Formula, Symmetry, System, Method, Field gradient Vzz at Bi [10²¹ V/m²], Asymmetry η of the gradient at Bi, Quadrupole coupling of ²⁰⁹Bi [MHz], Frequency of ²⁰⁹Bi's highest NQR line [MHz]
EuBiO4, #13, element: Bi, r²SCAN+rVV10, -19.53, 0.25, 199.3, 33.1